- RbAgZrSeS2 (Cmcm): DFT-r2SCAN electronic permittivity by r2SCAN 7.04